Simulation summary

Compound	Space group	Theory	Result
rhombohedral Pt6Sc2B	#166	r2SCAN	resistivity times mean free path along worst axis 31.7 ×10⁻¹⁶ Ω m²
orthorhombic IBr (iodine(I) bromide)	#63	r2SCAN+rVV10 shifted to the HSE06 gap	refractive index at long wavelengths 2.54; electronic permittivity 6.44; refractive index at 589 nm 2.91; birefringence at long wavelengths 1.306; birefringence at 589 nm 1.776; onset of direct absorption at 1 per μm 2.50 eV
tetragonal Cu2Pd3Fe	#123	r2SCAN	interband ε2 (0.5 eV) 28; interband ε2 (0.75 eV) 37; interband ε2 (1 eV) 41; interband ε2 (1.25 eV) 46; interband ε2 (1.5 eV) 39; interband ε2 (2 eV) 22
triclinic Cr2Sr3O8	#1	r2SCAN+U	mean electron mass 7.50 m_e
monoclinic SeS2 (selenium disulphide)	#5	r2SCAN+rVV10	electron mass (at 14° from c) 0.24 m_e; electron mass (along b) 0.51 m_e; electron mass (at 14° from the normal to the bc plane) 1.4 m_e
triclinic ZrKF5	#2	r2SCAN	nearest neighbours (Zr–F) 1.97 Å; nearest neighbours (K–F) 2.57 Å
monoclinic Hg3O5As	#14	r2SCAN shifted to the HSE06 gap	refractive index at 589 nm (at 15° from a) 2.18; refractive index at 589 nm (at 17° from c) 2.36; refractive index at 589 nm (along b) 2.44
tetragonal CdBaCl4	#125	r2SCAN+rVV10	mean Bader charge (Ba) 1.63 e; mean Bader charge (Cd) 1.22 e; mean Bader charge (Cl) -0.71 e
tetragonal Au2RhMg	#139	r2SCAN	interband ε2 (0.5 eV) 82; interband ε2 (0.75 eV) 35; interband ε2 (1 eV) 26; interband ε2 (1.25 eV) 24; interband ε2 (1.5 eV) 22; interband ε2 (2 eV) 19
Y2Cu2Sn	Cmmm	r2SCAN	reflectance (450 nm) 46 %; reflectance (550 nm) 43 %; reflectance (633 nm) 48 %; reflectance (650 nm) 50 %
Hf2NbRh	P4/mmm	r2SCAN	reflectance (450 nm) 46 %; reflectance (550 nm) 58 %; reflectance (633 nm) 62 %; reflectance (650 nm) 62 %
TbNiIn2	Cmcm	r2SCAN	elastic constant (C11) 141 GPa; elastic constant (C12) 57.4 GPa; elastic constant (C13) 87.8 GPa; elastic constant (C22) 137 GPa; elastic constant (C23) 54.7 GPa; elastic constant (C33) 132 GPa
tetragonal Sn2Cs3I2Cl5	#139	r2SCAN+rVV10	hole mass (in the ab plane) 0.17 m_e
rhombohedral Ru3Se8	#148	r2SCAN	elastic constant (C11) 174 GPa; elastic constant (C12) 44.0 GPa; elastic constant (C13) 53.1 GPa; elastic constant (C33) 138 GPa; elastic constant (C44) 82.3 GPa; elastic constant (C14) 21.5 GPa
orthorhombic Al2RuSc5	#55	r2SCAN	reflectance (450 nm) 50 %; reflectance (550 nm) 51 %; reflectance (633 nm) 55 %; reflectance (650 nm) 55 %
monoclinic LaBaTe4	#12	r2SCAN+rVV10	plasma frequency 3.01 eV; rms Fermi velocity 6.16 ×10⁵ m/s; resistivity times mean free path 41.7 ×10⁻¹⁶ Ω m²; lowest plasma frequency 0.49 eV; highest plasma frequency 4.90 eV; resistivity times mean free path along best axis 18.8 ×10⁻¹⁶ Ω m²
Sc5RuZn4	P4/mmm	r2SCAN	volume 18.1 Å³/atom
orthorhombic Ag2PSe4	#63	r2SCAN	states at the Fermi level 0.55 per eV per atom
rhombohedral GaPtCa2	#160	r2SCAN+rVV10	field gradient Vzz (Ga) 14.0 ×10²¹ V/m²; field gradient's asymmetry (Ga) 0.00; quadrupole coupling size (Ga) 57.9 MHz; highest NQR line (Ga) 29.0 MHz
C4H6N4O8	P-1	r2SCAN+rVV10	electron mass (at 9° from b) 7.3 m_e; electron mass (at 11° from the normal to the ab plane) 13 m_e; electron mass (at 17° from the normal to the bc plane) 43 m_e
stannite-type FeCu2GeS4	-	GW (G0W0@r2SCAN)	computed band gap 1.20 eV
Sc5Hf5Ge6	Amm2	r2SCAN	states at the Fermi level 0.39 per eV per atom
tetragonal Au5Mn3	#123	r2SCAN	shear modulus 34.0 GPa; Young's modulus 93.7 GPa; Poisson ratio 0.38; density 14.3 g/cm³; hydrostatic bulk modulus 129 GPa; universal anisotropy index 6.9
B2 TlTm	-	r2SCAN	absorption of a small sphere in water (400 to 700 nm) 15 μm²/μm³; absorption of a small sphere in water (700 to 1350 nm) 4.4 μm²/μm³